Simulation summary

| formula | symmetry | case | theory | remark | result |
|---|---|---|---|---|---|
| PbSnS2 (lead tin sulfide) | No. 1 | tin-site bismuth (site 3 of 3), 1 in 6 | vdW-DF3-opt2 | - | calculated highest occupied to lowest unoccupied eigenvalue gap 0.000 eV |
| Al6C3N2 | R-3m | V substituting for Al (next to 1 N), 1 in 24 | HSE06 | doubtful: the moment doesn't fit the electron count, so bands are partly filled on this k-mesh | calculated highest occupied to lowest unoccupied eigenvalue gap 0.000 eV; total spin moment per cell 2.5 μB; maximum atom-resolved spin moment 1.861 μB |
| Hg3Zn3SeTe5 | No. 6 | mercury-site gold (site 3 of 3), 1 in 6 | r2SCANh | - | calculated highest occupied to lowest unoccupied eigenvalue gap 0.000 eV |
| CuCoNiO4 | Imma | neutral Co vacancy, 28-atom cell | r2SCAN | doubtful: the cells may be in different spin or electronic states, so their differences needn't come from the stated change | calculated highest occupied to lowest unoccupied eigenvalue gap 0.000 eV |
| zinc blende mercury(II) sulfide | - | mercury-site tellurium, 1 in 16 | HSE06 | - | calculated highest occupied to lowest unoccupied eigenvalue gap 0.439 eV |
| Hg3ZnTe4 (mercury zinc telluride) | No. 38 | neutral mercury self-interstitial, 32-atom cell | PBEsol | - | calculated highest occupied to lowest unoccupied eigenvalue gap 0.000 eV |
| Cs2InCl5 (cesium indium chloride) | No. 123 | chlorine-site tellurium (6-fold site), 1 in 20 | DD-r2SCANH | - | calculated highest occupied to lowest unoccupied eigenvalue gap 3.683 eV; total spin moment per cell 1 μB; maximum atom-resolved spin moment 0.589 μB |
| In3Ga4P5As2 | No. 8 | neutral gallium antisite on the arsenic site (next to 4 Ga), 42-atom cell | TPSSh | doubtful: the moment doesn't fit the electron count, so bands are partly filled on this k-mesh | calculated highest occupied to lowest unoccupied eigenvalue gap 0.000 eV; total spin moment per cell 1 μB; maximum atom-resolved spin moment 0.085 μB |
| Pb3CdSeTe3 | Pmmm | neutral Pb-on-Te antisite (site 1 of 2), 32-atom cell | r2SCAN+rVV10 | doubtful: the moment doesn't fit the electron count, so bands are partly filled on this k-mesh | calculated highest occupied to lowest unoccupied eigenvalue gap 0.000 eV |
| Hg4S2SeTe | No. 25 | selenium-site arsenic, 1 in 4 | N12 | - | calculated highest occupied to lowest unoccupied eigenvalue gap 0.000 eV |
| In6GaAs7 (indium gallium arsenide) | No. 119 | neutral lithium at an interstitial site, 28-atom cell | r2SCAN | - | calculated highest occupied to lowest unoccupied eigenvalue gap 0.000 eV |
| cubic trihafnium tetranitride | - | hafnium-site palladium, 16.7% Pd | HSE06 | - | calculated highest occupied to lowest unoccupied eigenvalue gap 0.781 eV |
| W2S2SeTe | No. 156 | tellurium-site polonium (site 1 of 2), 1 in 8 | optB88-vdW | - | calculated highest occupied to lowest unoccupied eigenvalue gap 0.000 eV |
| In5GaP3As3 | Pm | Al substituting for In (site 2 of 5), 1 in 10 | BLYP | - | calculated highest occupied to lowest unoccupied eigenvalue gap 0.166 eV |
| Ga5As3Sb2 | No. 119 | neutral vacancy on the antimony sublattice, 30-atom cell | LDA | - | calculated highest occupied to lowest unoccupied eigenvalue gap 0.000 eV |
| SnW2MoS8 (tin tungsten molybdenum sulfide) | No. 187 | molybdenum-site niobium, 1 in 4 | HSE06+D3(BJ) | - | calculated highest occupied to lowest unoccupied eigenvalue gap 0.000 eV |